Computed values

HSEsol predicts that a neutral O vacancy defect (Vac_O) (site 3 of 3) in BaSrGeO4 in P2_1/m (28-atom cell) has a theoretical maximum bandgap in the neighbourhood of the Fermi energy of 3.846 eV and a theoretical E_gap (HOMO-LUMO) of 3.846 eV.
PET-OMat-S (machine-learned potential) predicts that IrNi5Zn6 in Cmmm (remark: without LO-TO splitting) has a highest phonon wavenumber at q = 0 (without LO–TO splitting) of 262 cm^-1.
SCAN predicts that Bi at the Te position (Bi_Te) in FrKAg2Te2 in P-3m1 (1 in 8) (remark: doubtful: it includes the strain energy of another functional's geometry) has a ΔE_sub of 1.85 eV.
optB88-vdW predicts that L10 AuCu has an electronic density of states near the Fermi level (within about 0.4 eV) of 0.280 states/eV per atom.
optB86b-vdW gives As substituting for Ge in HfGe in Fm-3m (1 in 16) (remark: doubtful: it includes the strain energy of another functional's geometry) a ΔE_sub of -0.82 eV.
r²SCAN+D3(BJ) gives a 2D sheet of NbTi2Te6 in C2/m (1 layer) a mean nearest-neighbour (NN) spacing of 2.771 Å, a thickness between the outermost atoms of 3.549 Å, a lattice parameter a of 3.737 Å and a lattice parameter b of 19.40 Å.
r2SCAN predicts that a neutral Sr interstitial (Sr_i) in SrAg3Se3 in R-3 (28-atom cell) has a largest host-atom relaxation distance of 0.107 Å.
rMS-RPBEl gives a Zr3NbCu2(101) slab in P4/mmm (9.3 Å film) a workfunction of 3.45 eV.
r2SCAN predicts that a 2D sheet of TiSn2Pt2Se10 has an ionization potential (IP) of 5.91 eV.
HSE06 gives BaBePH in P3m1 an electron effective mass m* of 0.85 m_0.
PBEsol predicts that a K2SrCd2O4(010) slab in C2/m (7.4 Å film) has an ionization potential (IP) of 4.01 eV.
r2SCAN predicts that Nb3VCr2Co2 in I4mm (remark: doubtful: a missing or small moment may come from starting with too little spin, or none) has an enthalpy of formation of 0.09 eV atom⁻¹.
r²SCAN0 gives a neutral N vacancy defect (Vac_N) (4-fold site) in Al3NP2 in P3m1 (36-atom cell) (remark: doubtful) a theoretical maximum bandgap in the neighbourhood of the Fermi energy of 0.981 eV.
HSE12s predicts that a KTlCl4(001) slab in I4_1/a (15.1 Å film) has a theoretical E_gap of 4.11 eV.
HSE06 predicts that a MoIr(110) slab in P4/mmm (9.7 Å film) (remark: doubtful: it includes the strain energy of another functional's geometry) has a specific surface energy of 3.61 J/m².
HSE06 gives a VMo2(001) slab in I4/mmm (13.8 Å film) a theoretical E_gap of 0.00 eV.
HSE06 predicts that an InAl4As3Sb2(100) slab in Imm2 (8.4 Å film) has an ionization potential (IP) of 5.27 eV.
MACE-MPA-0 (machine-learned potential) predicts that B at the C position (B_C) (site 1 of 3) in Nb2V2C3 in R3m (1 in 12) has a ΔE_sub of 0.18 eV.
HSEsol gives a neutral Se antisite on the Sn site (Se_Sn) (site 1 of 3) in Sn5TeSe5 in P-1 (33-atom cell) an electronic density of states near the Fermi level (within about 0.4 eV) of 0.340 states/eV per atom.
r2SCAN gives an YHf4Co5(101) slab in P4/mmm (9.2 Å film) a specific surface energy of 2.37 J/m².
HISS predicts that a neutral Co interstitial (Co_i) in SrRhCoO6 in P312 (27-atom cell) has a total spin moment per cell of 3 μB and a max. atomic spin moment m_s of 0.487 μB.
PBEsol+DMFT predicts that a LaYFe2CGe2(010) slab in Cm (6.0 Å film) has a largest paramagnetic-state d-shell local moment at long times of 1.002 μB, a max. instantaneous d moment of 1.950 μB and an effective mass enhancement of 1.737.
SCAN gives Se at the N position (Se_N) (site 2 of 3) in Hf3Zr4N7 in R3 (1 in 14) (remark: doubtful: it includes the strain energy of another functional's geometry) a ΔE_sub of 4.63 eV.
HSE06 predicts that Au at the Ti position (Au_Ti) in D022 TiAl3 (1 in 9) has an electronic density of states near the Fermi level (within about 0.4 eV) of 0.341 states/eV per atom.